| Crystal | Symmetry | Theory | Remark | E_mix (ref. Ca3SnO and Sr3SnO, both Pm-3m) [meV atom⁻¹] |
|---|---|---|---|---|
| Ca2OSnSr | No. 123 | vdW-DF2 | doubtful: the cell and its end members may not have kept one structure | 24.69 |